lead zirconium oxide (PbZrO3) (Cm, no. 8), (0 1 0) face, Pb2O2 termination above O, from the bulk band edges; r2SCAN meta-GGA; electron affinity: 2.31 eV
ordered Zr0.25Ti0.75N (2 1 0) surface (Pm-3m, no. 221), Ti2N2 termination above ZrTiN2; r2SCAN meta-GGA; work function: 2.79 eV
La5Ge6 (Cmmm, no. 65), interstitial Ge diffusion, path: the easiest that leads in all three directions; r²SCAN on a learned potential's paths; migration barrier in all three directions: 1.89 eV
Ag6BaF12 (10-11) surface (R-3m, no. 166), Ag (out of AgF2) termination above 2 F (out of AgF2) and 2 F, from the bulk band edges; r2SCAN meta-GGA; electron affinity: 6.92 eV
Ir2Ni (0 0 1) surface (Immm, no. 71), a half layer of Ni termination above Ir; r2SCAN meta-GGA; tensile surface stress averaged over directions: 2.1 N/m
LaCo6Si4 (P-6m2), (10-10) surface, ending in half a plane of La over 2 Co; r2SCAN meta-GGA; work function: 2.51 eV
wolframite-type gallium orthotantalate (P2/c, no. 13), antisite Ga on the Ta sublattice; r²SCAN with HSE06 band edges (remark: further charges may be stable); transition level above valence band (+3/+2): 1.09 eV; transition level below conduction band (+3/+2): 4.05 eV; transition level above valence band (-1/-2): 1.78 eV; transition level below conduction band (-1/-2): 3.36 eV
PtCeBa2O6 (1 1 1) surface (Fm-3m, no. 225), a half layer of Pt termination above BaO3; r2SCAN meta-GGA; surface energy: 1.68 J/m²
potassium pentachlorooxomolybdate(V) (K2MoOCl5) (Pnma, no. 62), (1 0 0) face, a half layer of Cl termination above Cl; r²SCAN+rVV10; moment within spheres of topmost atoms (Mo): 0.39 μB
aluminium tetraoxycarbide (Al4CO4) (Cmc21, no. 36), substitutional N on the O site, site 4a: 0 0.2 0.84; r²SCAN with HSE06 band edges; transition level above valence band (+1/0): 0.53 eV; transition level below conduction band (+1/0): 4.65 eV; transition level above valence band (0/-1): 2.30 eV; transition level below conduction band (0/-1): 2.88 eV
Ti3SiN2 (P63/mmc, no. 194); r2SCAN meta-GGA; formation energy: -1.52 eV per atom
Np2HgBr8 (C2/m, no. 12); r²SCAN+rVV10; sizes of spin moments (with spin-orbit coupling, Np): 2.84 μB